| Compound | System | Method | Remark | Result |
|---|---|---|---|---|
| OH-terminated amorphous HfO2 (6.7 OH nm⁻²) | reaction O-H* + HfCl4 → O-HfCl3* + HCl at a full inhibitor layer of 1,2,4-triazole (bound by triazole + OH* → C2H2N3* + H2O; 4.2 per nm²), supercell area of 1.19 nm² | ωB97M-V//r2SCAN+rVV10 | not checked against measurements; from a constrained structure, not a true saddle; one patch of a glass that a learned potential made | transition-state energy relative to the separated reactants 1.31 eV; surface reaction barrier starting from the adsorbed state 2.83 eV; ETS(inhibited) − ETS(uninhibited), each at its best site 2.92 eV |
| amorphous MoO3 with 4.1 × 10¹⁴ OH/cm² (model of Mo native oxide) | reaction C4H9S* + H2 → BuSH + H* at a full inhibitor layer of butanethiol (bound by BuSH + OH* → C4H9S* + H2O; 4.1 per nm²), supercell area of 1.46 nm² | optB88-vdW//r2SCAN+rVV10 | r2SCAN+rVV10 missed its lab check on layers' densities and losses; one patch of a glass that a learned potential made | E(adsorbed products) − E(separated reactants) 1.10 eV; reaction energy between isolated reactants and isolated products 1.59 eV; byproduct desorption energy, E_des 0.49 eV |
| bare (111) face of copper | reaction [C3H7O]* + HfCp(NMe2)3 → NMe2* + [C3H7O]Hf(C5H5)(NMe2)2 (HfCp(NMe2)3 = (cyclopentadienyl)tris(dimethylamido)hafnium) at a full inhibitor layer of isopropanol (bound by iPrOH → C3H7O* + ½ H2; 3.4 per nm²), less one molecule per cell,, supercell area of 1.48 nm² | optB88-vdW//r2SCAN+rVV10 | not checked against measurements | E(adsorbed products) − E(separated reactants) -1.08 eV; reaction energy between isolated reactants and isolated products -0.01 eV |
| a-Al2O3 with 7.2 F/nm² | reaction Ru(dmbd)(CO)3 → Ru(dmbd)(CO)2* + CO (Ru(dmbd)(CO)3 = tricarbonyl(2,3-dimethylbutadiene)ruthenium), supercell area of 1.11 nm² | r2SCAN+rVV10 | not checked against measurements; one patch of a glass that a learned potential made; the slab has a lower form | E(adsorbed products) − E(separated reactants) 0.17 eV; reaction energy between isolated reactants and isolated products 0.37 eV; byproduct desorption energy, E_des 0.20 eV |
| bare (110) face of tungsten | reaction [C6H5N]H* + Ta(NtBu)(NMe2)3 → [C6H5N]Ta(NtBu)(NMe2)2* + HNMe2 (Ta(NtBu)(NMe2)3 = (tert-butylimido)tris(dimethylamido)tantalum) at a full inhibitor layer of aniline (bound by aniline → C6H6N* + ½ H2; 2.7 per nm²), less one molecule per cell,, supercell area of 1.48 nm² | rev-vdW-DF2//r2SCAN+rVV10 | not checked against measurements; from a constrained structure, not a true saddle; its electronic state is in doubt | transition-state energy relative to the separated reactants -0.27 eV; surface reaction barrier starting from the adsorbed state 0.74 eV |
| OH-terminated amorphous SiO2 (4.1 OH nm⁻²) | reaction O-H* + Al(iBu)3 → O-Al(iBu)2* + isobutane (Al(iBu)3 = triisobutylaluminium) at a full inhibitor layer of (dimethylamino)trimethylsilane (bound by SiMe3(NMe2) + H* → SiC3H9* + C2H7N; 2.8 per nm²), supercell area 1.45 nm², p_gas = 10 Pa | transition-state theory on optB88-vdW//r2SCAN+rVV10 | not checked against measurements; one patch of a glass that a learned potential made; the slab has a lower form; with estimated vibrations | log10(r_net / s⁻¹) per site at 150 °C, competing reactions neglected -12.8; log10(r_net / s⁻¹) per site at 250 °C, competing reactions neglected -11.1; log10(r_net / s⁻¹) per site at 350 °C, competing reactions neglected -9.9 |
| bare (0001) face of ruthenium | reaction [C5H7O2]* + HfCp2Me2 → Me* + [C5H7O2]Hf(C5H5)2Me* (HfCp2Me2 = bis(cyclopentadienyl)dimethylhafnium) at a full inhibitor layer of acetylacetone (enol) (bound by Hacac → C5H7O2* + ½ H2; 2.5 per nm²), supercell area 1.57 nm², p_gas = 10 Pa | transition-state theory on optB88-vdW//r2SCAN+rVV10 | not checked against measurements; other bonds change too; with estimated vibrations | Arrhenius activation energy referenced to the adsorbed state at 250 °C 0.76 eV; log10 k_fwd (k_fwd in s⁻¹, adsorbed reactant) at 250 °C 3.3; log10 of the rate constant of the reverse reaction in s⁻¹ at 250 °C -1.3; log10 of the reactive uptake coefficient at 250 °C -5.0 |
| bare TiN(100) versus amorphous SiO2 with 4.1 OH per nm² | initial uptake of Mo(CO)6 with no inhibitor, precursor at 10 Pa | transition-state theory on rev-vdW-DF2//r2SCAN+rVV10 (no better than guessing on published processes) | this method missed its lab check on sticking probabilities; first steps on ideal surfaces, not a film's selectivity; one patch of a glass that a learned potential made; the slab has a lower form; this approach missed its lab check on selectivity; uptake on TiN(100) may be too high | log₁₀ of the uptake-rate ratio of TiN(100) to SiO2 at 150 °C 11.5 |
| β-Si3N4(0001) with 6.0 OH and 6.0 NH per nm², carrying the product of O-H* + Ru(PhEt)(Et-chd) → O-Ru(PhEt)(Et-chd·H)* | reaction Ru(PhEt)(Et-chd·H)* + H2 → Ru(Et-chd·H)(H2)* + PhEt (with further changes of bonds), supercell area of 1.50 nm² | r2SCAN+rVV10 | not checked against measurements; other bonds change too; the slab has a lower form | reaction energy between isolated reactants and isolated products -0.15 eV |
| bare TiN(100) | H2 adsorbed on a full inhibitor layer of CF3COOH (bound by CF3COOH → C2O2F3* + ½ H2; 5.6 per nm²), 1.78 nm² cell, gas at 10 Pa | transition-state theory on rev-vdW-DF2//r2SCAN+rVV10 | r2SCAN+rVV10 missed its lab check on layers' densities and losses | log10(θ) at adsorption-desorption equilibrium for the intact molecule, 250 °C, reactions ignored -6.4 |
| bare Mo(110) | reaction MoO2Cl2 → MoO2Cl2* (between the inhibitors) at a full inhibitor layer of hexanethiol (bound by HexSH → C6H13S* + ½ H2; 5.9 per nm²), less one molecule per cell,, 1.54 nm² cell | optB88-vdW//r2SCAN+rVV10 | not checked against measurements; the inhibitors move aside, over an unknown barrier; the reference layer relaxed to a lower form; the top may be a constrained point on the way into the layer | transition-state energy relative to the separated reactants -0.26 eV |
| wurtzite CoO(0001) with 5.7 bridging OH per nm² (a model of cobalt's native oxide) | reaction O-H* + RuCpEt(CO)2 → O-RuEt(CO)2* + CpH (RuCpEt(CO)2 = dicarbonyl(cyclopentadienyl)(ethyl)ruthenium), 1.40 nm² cell | optB88-vdW//r2SCAN+rVV10 | not checked against measurements; this method nearly closes the oxide's gap | E(adsorbed products) − E(separated reactants) -0.48 eV; reaction energy between isolated reactants and isolated products -0.12 eV; byproduct desorption energy, E_des 0.36 eV |
| native oxide of tungsten, modeled as amorphous WO3 with 4.1 OH per nm² | reaction Hf(NMe2)4 → HfC8H24N4(H2)* (in which the surface's O-H bond parts, with what it took from the surface in brackets; Hf(NMe2)4 = tetrakis(dimethylamido)hafnium) at a full inhibitor layer of butylphosphonic acid (bound by BuPO3H2 + OH* → PC4H10O3* + H2O; 1.4 per nm²), supercell area of 1.46 nm² | optB88-vdW//r2SCAN+rVV10 | not checked against measurements; one patch of a glass that a learned potential made | E(adsorbed products) − E(separated reactants) -3.83 eV |
| NH2- and H-passivated Si(100)-(2×1) with one of each on every dimer and the NH2 groups lined up on a single side of the row | reaction Si-H* + Ru(dmbd)(CO)3 → Si-Ru(CO)3(dmbd·H)* (Ru(dmbd)(CO)3 = tricarbonyl(2,3-dimethylbutadiene)ruthenium), supercell area of 1.18 nm² | optB88-vdW//r2SCAN+rVV10 | r2SCAN+rVV10 missed its lab check on barriers; the saddle may be that of another motion | surface reaction barrier starting from the adsorbed state 1.55 eV; transition-state energy relative to the separated reactants 0.78 eV |
| H-covered Ru(0001) (θ = 1 ML, fcc hollow) versus amorphous SiO2 (4.1 OH per nm²) | initial uptake of tricarbonyl(trimethylenemethane)ruthenium with no inhibitor, at 10 Pa precursor | transition-state theory on rev-vdW-DF2//r2SCAN+rVV10 (no better than guessing on published processes) | this method missed its lab check on sticking probabilities; first steps on ideal surfaces, not a film's selectivity; one patch of a glass that a learned potential made; the reference surface relaxed to a lower form; the slab has a lower form; this approach missed its lab check on selectivity | lg(uptake rate on H-covered Ru / uptake rate on SiO2) at 150 °C -9.2 |
| bare β-Mo2N(001) | reaction MoO2Cl2 → MoO2Cl* + Cl*, supercell area 1.44 nm², p_gas = 10 Pa | transition-state theory on r2SCAN+rVV10 | this method missed its lab check on sticking probabilities; its electronic state is in doubt; r2SCAN+rVV10's magnetism here may be an artefact; the slab has a lower form | Arrhenius activation energy referenced to the adsorbed state at 250 °C 0.38 eV; log₁₀ of the Arrhenius prefactor for the surface reaction starting from the adsorbed state, in s⁻¹, at 250 °C 13.0; log10 k_fwd (k_fwd in s⁻¹, adsorbed reactant) at 250 °C 9.4; log10 of the rate constant of the reverse reaction in s⁻¹ at 250 °C 12.0; log₁₀ of the forward reaction rate per surface site (s⁻¹) at 250 °C, back reaction ignored 4.2 |
| 4H-SiC(0001) with 1 ML of H (one atop each surface Si) | reaction Si-H* + Ru(dmbd)(CO)3 → Si-Ru(CO)3(dmbd·H)* (Ru(dmbd)(CO)3 = tricarbonyl(2,3-dimethylbutadiene)ruthenium), supercell area of 0.98 nm² | ωB97M-V//r2SCAN+rVV10 | r2SCAN+rVV10 missed its lab check on barriers; on the hexagonally stacked one of this polytype's two terraces | surface reaction barrier starting from the adsorbed state 2.31 eV; transition-state energy relative to the separated reactants 1.76 eV |
| germanium (100) surface, 2×1 dimer reconstruction, with one hydrogen atom on each dimer atom | reaction aniline → NHPh* + H* (by N-H scission), supercell area of 1.28 nm² | optB88-vdW//r2SCAN+rVV10 | r2SCAN+rVV10 missed its lab check on barriers | surface reaction barrier starting from the adsorbed state 0.98 eV; transition-state energy relative to the separated reactants 0.49 eV |
| hydroxylated m-ZrO2(-111) with 4.5 × 10¹⁴ bridging OH/cm² | reaction O-H* + Ru(C6H6)(chd) → O-Ru(C6H6)(chd·H)* (Ru(C6H6)(chd) = (benzene)(1,3-cyclohexadiene)ruthenium), supercell area of 1.33 nm² | HSE06-D3(BJ)//r2SCAN+rVV10 | not checked against measurements | E(adsorbed products) − E(separated reactants) -0.12 eV |
| θ-phase TaN(0001) capped by one monolayer of NH in the next N positions | reaction N-H* + MoO2Cl2 → N-MoOCl2(OH)*, supercell area of 0.89 nm² | rev-vdW-DF2//r2SCAN+rVV10 | not checked against measurements; a structure isn't fully relaxed; its electronic state is in doubt | adsorbed-product state energy with respect to the isolated reactants (with annealing of the surface) -1.15 eV |
| bare Co(0001) | bis(ethylcyclopentadienyl)ruthenium adsorbed on a full inhibitor layer of bis(dimethylamino)dimethylsilane (bound by SiMe2(NMe2)2 → SiC6H17N2* + ½ H2; 0.7 per nm²), 1.47 nm² cell | rev-vdW-DF2//r2SCAN+rVV10 | not checked against measurements | molecular adsorption energy, E(surface + molecule) − E(surface) − E(molecule) -0.91 eV |